1. K3FeV2O8 (P-3m1, #164): r2SCAN+U m*_DOS (electrons) 2.5 m0, effective density of states for electrons at T = 300 K 1e+20 per cm³, energy separation to the next conduction band of the same spin 0.00 eV, absolute energy difference between the majority- and minority-spin conduction band edges 1.61 eV, effective hole mass 2.8 m0, hole density-of-states effective mass 5.3 m0
2. LiBaSbSe3 (Pbam, #55): r2SCAN+rVV10 m*_DOS (electrons) 0.74 m0, effective density of states for electrons at T = 300 K 1.6e+19 per cm³, CB1–CB2 separation 0.10 eV, effective hole mass 2.2 m0, hole density-of-states effective mass 3.3 m0, effective DOS Nv (T = 300 K) 1.5e+20 per cm³
3. KYW2O8 (C2/c): r²SCAN m*_DOS (electrons) 6.4 m0, effective density of states for electrons at T = 300 K 4.1e+20 per cm³, CB1–CB2 separation 0.14 eV, effective hole mass 5.5 m0, hole density-of-states effective mass 9.9 m0, effective DOS Nv (T = 300 K) 7.8e+20 per cm³
4. RbZnInAs2 (C2/m): r2SCAN+rVV10 m*_DOS (electrons) 0.29 m0, effective density of states for electrons at T = 300 K 3.9e+18 per cm³, CB1–CB2 separation 0.25 eV, effective hole mass 0.54 m0, hole density-of-states effective mass 1.6 m0, effective DOS Nv (T = 300 K) 5.2e+19 per cm³
5. rhombohedral La2NiMnO6 (R-3, #148): r2SCAN+U m*_DOS (electrons) 1.9 m0, effective density of states for electrons at T = 300 K 6.3e+19 per cm³, energy separation to the next conduction band of the same spin 1.19 eV, absolute energy difference between the majority- and minority-spin conduction band edges 1.02 eV, effective hole mass 0.93 m0, hole density-of-states effective mass 2.5 m0
6. CsTlY2S4 (P-6m2, #187): r2SCAN+rVV10 m*_DOS (electrons) 3.0 m0, effective density of states for electrons at T = 300 K 1.3e+20 per cm³, CB1–CB2 separation 0.24 eV, effective hole mass 0.90 m0, hole density-of-states effective mass 1.1 m0, effective DOS Nv (T = 300 K) 3e+19 per cm³
7. C4S6 (P21/c, #14): r2SCAN+rVV10 m*_DOS (electrons) 4.5 m0, effective density of states for electrons at T = 300 K 2.4e+20 per cm³, CB1–CB2 separation 0.00 eV, effective hole mass 2.4 m0, hole density-of-states effective mass 3.7 m0, effective DOS Nv (T = 300 K) 1.8e+20 per cm³
8. Ba2ZnBiAs (P21/m, #11): r2SCAN+rVV10 m*_DOS (electrons) 0.76 m0, effective density of states for electrons at T = 300 K 1.6e+19 per cm³, CB1–CB2 separation 0.00 eV, effective hole mass 0.18 m0, hole density-of-states effective mass 0.33 m0, effective DOS Nv (T = 300 K) 4.8e+18 per cm³
9. BaCuCmSe3 (Cmcm, #63): r2SCAN+rVV10 m*_DOS (electrons) 0.65 m0, effective density of states for electrons at T = 300 K 1.3e+19 per cm³, energy separation to the next conduction band of the same spin 0.44 eV, effective hole mass 0.97 m0, hole density-of-states effective mass 1.1 m0, effective DOS Nv (T = 300 K) 2.7e+19 per cm³
10. Cs3PrY2Se6 (C2/m, #12): r2SCAN+rVV10 m*_DOS (electrons) 1.2 m0, effective density of states for electrons at T = 300 K 3.4e+19 per cm³, CB1–CB2 separation 0.47 eV, effective hole mass 0.83 m0, hole density-of-states effective mass 1.5 m0, effective DOS Nv (T = 300 K) 4.7e+19 per cm³
11. K2Zn3RuF12 (R-3m, #166): r²SCAN m*_DOS (electrons) 19 m0, effective density of states for electrons at T = 300 K 2e+21 per cm³, energy separation to the next conduction band of the same spin 0.00 eV, absolute energy difference between the majority- and minority-spin conduction band edges 1.86 eV, effective hole mass 47 m0, hole density-of-states effective mass 18 m0
12. AuCrSe2 (R-3m, #166): r²SCAN m*_DOS (electrons) 2.2 m0, effective density of states for electrons at T = 300 K 8.4e+19 per cm³, energy separation to the next conduction band of the same spin 0.67 eV, effective hole mass 0.55 m0, hole density-of-states effective mass 0.89 m0, effective DOS Nv (T = 300 K) 2.1e+19 per cm³
13. Cm4Zr3TiO14 (R-3m, #166): r²SCAN m*_DOS (electrons) 1.1 m0, effective density of states for electrons at T = 300 K 3e+19 per cm³, energy separation to the next conduction band of the same spin 0.24 eV, absolute energy difference between the majority- and minority-spin conduction band edges 0.01 eV, effective hole mass 3.8 m0, hole density-of-states effective mass 2.3 m0
14. KAlP2S7 (C2, #5): r²SCAN m*_DOS (electrons) 3.1 m0, effective density of states for electrons at T = 300 K 1.4e+20 per cm³, CB1–CB2 separation 0.18 eV, effective hole mass 2.9 m0, hole density-of-states effective mass 4.2 m0, effective DOS Nv (T = 300 K) 2.1e+20 per cm³
15. Cs2Na2TiTe4 (C222, #21): r2SCAN+rVV10 m*_DOS (electrons) 9.0 m0, effective density of states for electrons at T = 300 K 6.7e+20 per cm³, CB1–CB2 separation 0.01 eV, effective hole mass 0.97 m0, hole density-of-states effective mass 0.94 m0, effective DOS Nv (T = 300 K) 2.3e+19 per cm³
16. C15H12F2O2 (P-1, #2): r2SCAN+rVV10 m*_DOS (electrons) 11 m0, effective density of states for electrons at T = 300 K 9.4e+20 per cm³, CB1–CB2 separation 0.04 eV, effective hole mass 15 m0, hole density-of-states effective mass 12 m0, effective DOS Nv (T = 300 K) 1.1e+21 per cm³
17. Zn2(SO3)(SO4) (P-1): r²SCAN m*_DOS (electrons) 0.91 m0, effective density of states for electrons at T = 300 K 2.2e+19 per cm³, CB1–CB2 separation 1.09 eV, effective hole mass 12 m0, hole density-of-states effective mass 12 m0, effective DOS Nv (T = 300 K) 1e+21 per cm³
18. Y3Al3Cr2O12 (Ia-3d, #230): r2SCAN+U m*_DOS (electrons) 7.3 m0, effective density of states for electrons at T = 300 K 5e+20 per cm³, energy separation to the next conduction band of the same spin 0.00 eV, absolute energy difference between the majority- and minority-spin conduction band edges 0.40 eV, effective hole mass 3.7 m0, hole density-of-states effective mass 4.0 m0
19. Li3Ce2AgS6 (C2/m, #12): r²SCAN m*_DOS (electrons) 35 m0, effective density of states for electrons at T = 300 K 5.1e+21 per cm³, CB1–CB2 separation 0.00 eV, effective hole mass 0.86 m0, hole density-of-states effective mass 2.3 m0, effective DOS Nv (T = 300 K) 8.9e+19 per cm³
20. ScSb3Te6 (R-3m): r2SCAN+rVV10 m*_DOS (electrons) 1.3 m0, effective density of states for electrons at T = 300 K 3.8e+19 per cm³, CB1–CB2 separation 0.00 eV, effective hole mass 0.54 m0, hole density-of-states effective mass 1.2 m0, effective DOS Nv (T = 300 K) 3.4e+19 per cm³
21. K2MnCl4F2 (C2/m): r2SCAN+U m*_DOS (electrons) 8.2 m0, effective density of states for electrons at T = 300 K 5.9e+20 per cm³, energy separation to the next conduction band of the same spin 0.74 eV, effective hole mass 1.6 m0, hole density-of-states effective mass 2.6 m0, effective DOS Nv (T = 300 K) 1.1e+20 per cm³
22. BeInPO4 (Pna21, #33): r²SCAN m*_DOS (electrons) 1.4 m0, effective density of states for electrons at T = 300 K 4.3e+19 per cm³, CB1–CB2 separation 0.06 eV, effective hole mass 1.3 m0, hole density-of-states effective mass 1.3 m0, effective DOS Nv (T = 300 K) 3.8e+19 per cm³
23. SrZnSb (C2/m): r2SCAN+rVV10 m*_DOS (electrons) 0.86 m0, effective density of states for electrons at T = 300 K 2e+19 per cm³, CB1–CB2 separation 0.21 eV, effective hole mass 0.45 m0, hole density-of-states effective mass 0.93 m0, effective DOS Nv (T = 300 K) 2.2e+19 per cm³
24. Rb2Mg(H2P2O7)2·2H2O (P-1): r²SCAN m*_DOS (electrons) 0.51 m0, effective density of states for electrons at T = 300 K 9.3e+18 per cm³, CB1–CB2 separation 2.10 eV, effective hole mass 46 m0, hole density-of-states effective mass 21 m0, effective DOS Nv (T = 300 K) 2.4e+21 per cm³
25. pyrochlore Tb2Sn2O7: r²SCAN m*_DOS (electrons) 0.35 m0, effective density of states for electrons at T = 300 K 5.3e+18 per cm³, CB1–CB2 separation 1.63 eV, effective hole mass 1.9 m0, hole density-of-states effective mass 4.4 m0, effective DOS Nv (T = 300 K) 2.3e+20 per cm³
26. AgFeO2 (C2/c, #15): r2SCAN+U m*_DOS (electrons) 1.3 m0, effective density of states for electrons at T = 300 K 3.6e+19 per cm³, energy separation to the next conduction band of the same spin 0.08 eV, effective hole mass 2.0 m0, hole density-of-states effective mass 5.4 m0, effective DOS Nv (T = 300 K) 3.2e+20 per cm³
27. C7H11O15S2Sc3 (P-1, #2): r2SCAN+rVV10 m*_DOS (electrons) 8.5 m0, effective density of states for electrons at T = 300 K 6.2e+20 per cm³, CB1–CB2 separation 0.26 eV, effective hole mass 43 m0, hole density-of-states effective mass 17 m0, effective DOS Nv (T = 300 K) 1.8e+21 per cm³
28. Ge2SiO6 (Ibam, #72): r²SCAN m*_DOS (electrons) 0.50 m0, effective density of states for electrons at T = 300 K 8.9e+18 per cm³, CB1–CB2 separation 1.14 eV, effective hole mass 5.2 m0, hole density-of-states effective mass 8.2 m0, effective DOS Nv (T = 300 K) 5.9e+20 per cm³
29. C14H18N4O4 (P21/c, #14): r2SCAN+rVV10 m*_DOS (electrons) 11 m0, effective density of states for electrons at T = 300 K 9e+20 per cm³, CB1–CB2 separation 0.00 eV, effective hole mass 9.1 m0, hole density-of-states effective mass 13 m0, effective DOS Nv (T = 300 K) 1.2e+21 per cm³
30. Li3TaO4 (P2/c, #13): r²SCAN m*_DOS (electrons) 7.7 m0, effective density of states for electrons at T = 300 K 5.4e+20 per cm³, CB1–CB2 separation 0.00 eV, effective hole mass 4.3 m0, hole density-of-states effective mass 5.5 m0, effective DOS Nv (T = 300 K) 3.3e+20 per cm³
31. Mn3Fe2Nb(PO4)6 (P1): r2SCAN+U m*_DOS (electrons) 2.1 m0, effective density of states for electrons at T = 300 K 7.4e+19 per cm³, energy separation to the next conduction band of the same spin 0.36 eV, hole density-of-states effective mass 20 m0, effective DOS Nv (T = 300 K) 2.2e+21 per cm³, energy offset ΔE to the next same-spin valence band 0.35 eV
32. Ag5IF4 (C2/m, #12): r²SCAN m*_DOS (electrons) 0.27 m0, effective density of states for electrons at T = 300 K 3.5e+18 per cm³, CB1–CB2 separation 2.00 eV, effective hole mass 0.90 m0, hole density-of-states effective mass 2.3 m0, effective DOS Nv (T = 300 K) 8.6e+19 per cm³